Calculated properties

a bilayer of WSiGeN4 (N-Si-N-W-N-Ge-N from the bottom) on WSiGeN4 (N-Ge-N-W-N-Si-N from the bottom) in AbBcBbA BcCaCcB stacking (sites lettered from the bottom, anions in capitals) was studied in rev-vdW-DF2 (remark: not checked against measurements), where its interlayer separation measured between the facing planes of atoms equals 2.990 Å, its electrostatic potential offset between vacuum plateaus (top minus bottom) equals 168.7 mV, its interlayer shear mode (SM) frequency for rigid layers equals 14.7 cm⁻¹, its rigid-layer LBM frequency equals 25.5 cm⁻¹ and its average electrostatic potential at the top-layer atoms relative to the bottom-layer atoms equals 165.0 mV.
a bilayer of H-WSTe (S-W-Te from the bottom) in AbA BcB stacking (sites labeled bottom to top, uppercase for anions and lowercase for cations) was studied in rev-vdW-DF2 (remark: not checked against measurements; rough, as the gap is nearly or fully closed; sensitive to the choice of valence shells), where its interlayer separation measured between the facing planes of atoms equals 3.187 Å.
a bilayer of GaSe-type In2SSe (Se-In-In-S from the bottom) on GaSe-type In2SSe (S-In-In-Se from the bottom) in AbbA BccB stacking (sites lettered from the bottom, anions in capitals) was studied in r²SCAN+rVV10 (remark: not checked against measurements), where its interlayer separation measured between the facing planes of atoms equals 3.161 Å, its electrostatic potential offset between vacuum plateaus (top minus bottom) equals -6.3 mV, its interlayer shear mode (SM) frequency for rigid layers equals 12.8 cm⁻¹, its rigid-layer LBM frequency equals 23.9 cm⁻¹, its average electrostatic potential at the top-layer atoms relative to the bottom-layer atoms equals -6.3 mV and its electron transfer from the bottom layer to the top layer equals 0.37 ×10¹² cm⁻².
a 0°-aligned MgCl$_{2}$-on-ZrS$_{2}$ heterobilayer in the AbC AbC registry (stacking listed bottom to top, anions in uppercase, layers strained to a common in-plane lattice constant) was studied in optB86b-vdW (remark: not checked against measurements), where its interlayer separation measured between the facing planes of atoms equals 3.036 Å, its electrostatic potential offset between vacuum plateaus (top minus bottom) equals 105.8 mV, its interlayer shear mode (SM) frequency for rigid layers equals 20.7 cm⁻¹ and its rigid-layer LBM frequency equals 42.1 cm⁻¹.
Within rev-vdW-DF2, a bilayer of GaSe-type GaInSe2 (Se-In-Ga-Se from the bottom) on GaSe-type GaInSe2 (Se-Ga-In-Se from the bottom) in AbbA BaaB stacking (sites lettered from the bottom, anions in capitals) (remark: not checked against measurements; sensitive to the choice of valence shells) is found to have an interlayer separation measured between the facing planes of atoms of 3.117 Å.
Within r²SCAN+rVV10, a bilayer of α-In2Se3-type In2S3 (fourfold side down) on α-In2Se3-type In2S3 (fourfold side up) in AcBbA BcCaB stacking (under a vertical pressure of 2 GPa, sites lettered from the bottom, anions in capitals) (remark: not checked against measurements; a layer's own planes slip at some shifts, so it may keep its form only by symmetry) is found to have an interlayer separation measured between the facing planes of atoms of 2.759 Å, an electrostatic potential offset between vacuum plateaus (top minus bottom) of 27.2 mV, an interlayer shear mode (SM) frequency for rigid layers of 20.9 cm⁻¹, a rigid-layer LBM frequency of 36.7 cm⁻¹, an average electrostatic potential at the top-layer atoms relative to the bottom-layer atoms of 27.2 mV and an electron transfer from the bottom layer to the top layer of -0.01 ×10¹² cm⁻².
Within r²SCAN+rVV10, a bilayer of GaSe-type GaInS2 (S-In-Ga-S from the bottom) on SnSe2 in AbC AccA stacking (stacking listed bottom to top, anions in uppercase, layers strained to a common in-plane lattice constant) (remark: not checked against measurements) is found to have an interlayer separation measured between the facing planes of atoms of 3.147 Å, an electrostatic potential offset between vacuum plateaus (top minus bottom) of 329.3 mV, an interlayer shear mode (SM) frequency for rigid layers of 14.2 cm⁻¹, a rigid-layer LBM frequency of 27.3 cm⁻¹ and an electron transfer from the bottom layer to the top layer of 0.07 ×10¹² cm⁻².
a bilayer of GaSe-type Ga2SSe (S-Ga-Ga-Se from the bottom) on PtSe2 in AbC AbbA stacking (stacking listed bottom to top, anions in uppercase, layers strained to a common in-plane lattice constant) was studied in LDA (remark: not checked against measurements), where its interlayer separation measured between the facing planes of atoms equals 2.758 Å, its electrostatic potential offset between vacuum plateaus (top minus bottom) equals 395.9 mV, its interlayer shear mode (SM) frequency for rigid layers equals 21.0 cm⁻¹ and its rigid-layer LBM frequency equals 23.7 cm⁻¹.
a bilayer of H-MoSTe (Te-Mo-S from the bottom) on H-MoSTe (S-Mo-Te from the bottom) in AbA BaB stacking (sites labeled bottom to top, uppercase for anions and lowercase for cations) was studied in r²SCAN+rVV10 (remark: not checked against measurements), where its interlayer separation measured between the facing planes of atoms equals 3.628 Å, its interlayer shear mode (SM) frequency for rigid layers equals 18.8 cm⁻¹ and its rigid-layer LBM frequency equals 28.2 cm⁻¹.
a HfSe$_{2}$-supported SnSSe layer (S-Sn-Se upward) in AbC AcB registry (stacking listed bottom to top, anions in uppercase, layers strained to a common in-plane lattice constant) was studied in optB86b-vdW (remark: not checked against measurements; rough, as the gap is nearly or fully closed; sensitive to the choice of valence shells), where its interlayer separation measured between the facing planes of atoms equals 2.987 Å.
a bilayer of H-MoSeTe (Te-Mo-Se from the bottom) on H-MoSeTe (Se-Mo-Te from the bottom) in AbA BcB stacking (sites labeled bottom to top, uppercase for anions and lowercase for cations) was studied in rev-vdW-DF2 (remark: not checked against measurements; sensitive to the choice of valence shells), where its interlayer separation measured between the facing planes of atoms equals 3.546 Å.
an untwisted (0°) GaSe bilayer with AbbA BccB interlayer registry (with +4% biaxial strain applied, stacking notation starts at the bottom, capitals mark anions) was studied in r²SCAN+rVV10 (remark: not checked against measurements), where its interlayer separation measured between the facing planes of atoms equals 3.218 Å, its electrostatic potential offset between vacuum plateaus (top minus bottom) equals -9.2 mV, its interlayer shear mode (SM) frequency for rigid layers equals 14.4 cm⁻¹, its rigid-layer LBM frequency equals 25.3 cm⁻¹, its average electrostatic potential at the top-layer atoms relative to the bottom-layer atoms equals -10.9 mV and its electron transfer from the bottom layer to the top layer equals 0.62 ×10¹² cm⁻².